First-principles data

r2SCAN predicts that Pd7RhS8 in P-4 has a volume of 17.3 Å³/atom.
r2SCAN gives NbCuAg in P-6m2, no. 187 a net magnetization of 0.00 Bohr magnetons per atom.
HSE06 gives GeSe2 in P-3m1 a theoretical bandgap energy of 0.34 eV. Experiment gives GeSe2 (amorphous) an optical gap of 2.25 eV.
r2SCAN predicts that a (11-20)-oriented surface of Ti2Co3Si in P63/mmc, no. 194 has a WF of 4.37 eV.